Computed values

A neutral S-on-Sn antisite defect in zirconium tin sulfide ZrSnS4 in No. 7 (24-atom supercell) was studied in r²SCAN, where its average outward displacement of the defect's nearest neighbors equals 0.012 Å and its largest host-atom relaxation distance equals 0.322 Å. Within rVV10, a neutral Te monovacancy (site 4 of 4) in ordered W0.25Mo0.75Te2 in No. 187 (36-atom supercell) is found to have an average outward displacement of the defect's nearest neighbors of 0.481 Å and a largest host-atom relaxation distance of 1.773 Å. A neutral N monovacancy (site 3 of 3) in ordered W0.8Mo0.2N in No. 187 (40-atom supercell) was studied in PBEsol, where its average outward displacement of the defect's nearest neighbors equals -0.045 Å and its largest host-atom relaxation distance equals 0.088 Å. Within PBE, a neutral In monovacancy in CuPt-ordered In0.5Ga0.5P in No. 160 (biaxial ε_∥ = +1.5% in (0001) ({111} in cubic indices), 28 atoms/cell) is found to have an average outward displacement of the defect's nearest neighbors of -0.211 Å and a largest host-atom relaxation distance of 0.320 Å. Within PBEsol, a neutral Pb-on-Se antisite defect (next to 4 Pb and 2 Sn) in tin lead selenide SnPbSe2 in No. 123 (32-atom supercell) is found to have an average outward displacement of the defect's nearest neighbors of 0.075 Å and a largest host-atom relaxation distance of 0.076 Å. Within PBEsol, a neutral Mg monovacancy in MgCd2S2Se in No. 8 ((11-20) biaxial strain ε = -2.4% (indexed on the ordered crystal's axes), 24 atoms per cell) is found to have an average outward displacement of the defect's nearest neighbors of -0.045 Å and a largest host-atom relaxation distance of 0.250 Å. A neutral In monovacancy (site 1 of 3) in ordered In0.75Ga0.25Sb in No. 160 (32-atom supercell) was studied in r²SCAN, where its average outward displacement of the defect's nearest neighbors equals -0.328 Å and its largest host-atom relaxation distance equals 0.385 Å. Within r²SCAN, a neutral C-on-Si antisite defect (next to 1 C) in Si2CGe in No. 160 (28-atom supercell) is found to have an average outward displacement of the defect's nearest neighbors of -0.306 Å and a largest host-atom relaxation distance of 0.315 Å. Within PBE, a neutral In vacancy (site 1 of 2) in In2Ga2As3Sb in R3m (32-atom cell) is found to have an average outward displacement of the defect's nearest neighbors of -0.300 Å and a largest host-atom relaxation distance of 0.317 Å. A neutral Mo monovacancy in Mo-Pt compound MoPt2 in No. 71 (27-atom supercell) was studied in r²SCAN, where its average outward displacement of the defect's nearest neighbors equals -0.002 Å and its largest host-atom relaxation distance equals 0.056 Å. Within r²SCAN, a neutral Pt vacancy in C15 NaPt2 in Fd-3m (24-atom cell) is found to have an average outward displacement of the defect's nearest neighbors of 0.054 Å and a largest host-atom relaxation distance of 0.096 Å. A neutral P monovacancy in ordered AlP0.5As0.5 in No. 160 (biaxial ε_∥ = +1.2% in (0001) ({111} in cubic indices), 28 atoms/cell) was studied in PBEsol, where its average outward displacement of the defect's nearest neighbors equals -0.159 Å and its largest host-atom relaxation distance equals 0.581 Å.